[r²SCAN] K2LaReN4 (I-4), (100) surface, 12.1 Å film: VBM depth below vacuum = 4.13 eV
[HSE06] SnPb₅SeTe₃S₂ (Pm): V/N = 32.3 Å³ per atom
[r²SCAN] Co₂Sn₃(0001) (P6₃/mmc), 6.3 Å film (remark: doubtful): density of states within about 0.2 eV of the Fermi energy = 0.591 states/eV per atom
[SCAN+rVV10] CsRbH₂BrCl₃ (C2): CBM effective mass = 0.42 mₑ
[rVV10+U] InNbO4 (P2/c): calculated maximum gap around the Fermi energy = 3.211 eV, calculated HOMO-LUMO gap = 3.211 eV
[PET-OMat-S+D3(BJ) (machine-learned potential)] ScInGa2N4 (R-3m), neutral Ga-on-In antisite, 32-atom cell, from the pure elements: formation energy = -0.63 eV
[HSE06] IrCuZnGa(100) (I-4m2), 7.6 Å film: calculated Eg = 0.00 eV
[PBEsol+D3] Ga₇AlSe₆S₂ (P3m1), bismuth substituting for sulfur (next to 3 Ga), 1 in 6 (remark: doubtful: it includes the strain energy of another functional's geometry): substitution energy = 2.35 eV